DFT results

When the (041) surface plane of CoNi2Ta (Cmcm) is calculated with r2SCAN meta-GGA, the surface energy is 2.80 J/m².
We ran r2SCAN+rVV10 on a neutral Ag vacancy in Cs6Ag3Ta2SbTe12 (Cc) and found that its change of the net moment by a vacancy is 0.85 μB.